First-principles data

Y₄InS₂ in Cmcm, orthorhombic
functional: r2SCAN+rVV10
formation energy: -1.56 eV/atom

LaYGaSi in Amm2, orthorhombic
functional: r2SCAN
formation energy: -0.79 eV/atom

Ba(BF₄)₂ (barium tetrafluoroborate) in R3̄m, rhombohedral
functional: r2SCAN
formation energy: -3.49 eV/atom

C13H11Cl2NO4 in P-1
functional: r2SCAN+rVV10
formation energy: -0.29 eV/atom

Am(H2SO4)2(HSO4)2 in P-1
functional: r2SCAN+rVV10
formation energy: -1.45 eV/atom

Ti₆Ni₁₆Ge₇ in Fm3̄m, cubic
functional: r2SCAN
formation energy: -0.50 eV/atom

Ba₂NiIrGa₆ in R3̄m, rhombohedral
functional: r2SCAN
formation energy: -0.52 eV/atom

Mo₃NiPtN in P2₁3, cubic
functional: r2SCAN
formation energy: -0.39 eV/atom